Simulation summary

crystal; case; theory; mean atomic charge of Hf from Bader analysis [e]; mean atomic charge of Zr from Bader analysis [e]; mean atomic charge of O from Bader analysis [e]
antipolar orthorhombic (Pbca) Hf0.5Zr0.5O2; clamped to the polar phase's (011) plane at +3% biaxial strain, in its own lowest orientation, one quasi-random Hf16Zr16O64 cell; r2SCAN+rVV10; 2.73; 2.69; -1.36